{"compound": "CH3F_ads on rhodium (211)", "method": "detailed balance with unit sticking on r2SCAN+rVV10//rev-vdW-DF2", "remark": "the same calculation in rev-vdW-DF2 missed its lab check on binding energies; the slab's lower magnetic state isn't used", "log10 of the desorption rate constant in s⁻¹ (200 °C)": 9.7, "log10 of the desorption rate constant in s⁻¹ (300 °C)": 10.4, "log10 of the desorption rate constant in s⁻¹ (400 °C)": 10.9}
{"compound": "amorphous InGaZnO4 with 6.9 OH/nm²", "system": "reaction aniline → NHPh* + H* (by N-H scission), 1.16 nm² periodic slab model", "method": "HSE06-D3(BJ)//r2SCAN+rVV10", "remark": "r2SCAN+rVV10 missed its lab check on barriers; one patch of a glass that a learned potential made; the slab has a lower form", "activation barrier (from the adsorbed state) [eV]": 0.54, "transition-state energy (relative to the separated reactants) [eV]": -0.67}
{"compound": "electron-impact cracking of SnF2Br2 gas to SnF2Br⁺ + Br + 2e⁻", "method": "PBE0-D3(BJ)//ωB97X-D3(BJ)", "remark": "not checked against measurements", "thermochemical threshold energy at 0 K [eV]": 12.29}
{"compound": "two-Si-backed N dangling-bond trap near Si3N4 on polar-face GaN", "system": "3.3 Å into the amorphous Si3N4 from interface 2, the N face, (000-1), of GaN against Si3N4, total charge 0, reaction: N-H → bare N + H on a nearby anion", "method": "HISS", "remark": "one path at one site in one model; the reactants have a lower arrangement; not checked against measurements", "forward barrier [eV]": 1.84, "reaction energy (final less initial state) [eV]": 1.31}